Calculated properties

Q: What does HSE06//r2SCAN+rVV10 give for the reaction HCl(g) → HCl(surface, split or whole) on initially clean amorphous HfO$_{2}$ after adsorption of 0.8 HCl/nm² (lateral cell area of 1.20 nm²) (remark: not checked against measurements; one patch of a glass that a learned potential made)?
A: The mean reaction energy (from zero up to this coverage) is -2.46 eV.

Q: What does r2SCAN+rVV10 on rescaled rev-vdW-DF2 geometries give for a layer of atomic F on the Si-terminated CoSi2(111) surface (4.0 fluorine atoms per square nanometer) (remark: the same calculation in rev-vdW-DF2 missed its lab check on pure metals; the thin clean slab is slightly more stable with its upper planes slid)?
A: The mean adsorption energy per F atom (F taken from gaseous HF minus ½ H2, negative if exothermic) is -1.32 eV.